{"formula": "VSnO₂", "sg": "R3̄m, No. 166", "xc": "GGA-PBEsol", "elastic constant C33 [GPa]": 263.0, "elastic constant C44 [GPa]": 23.86, "largest spin moment on one atom [μB]": 1.529}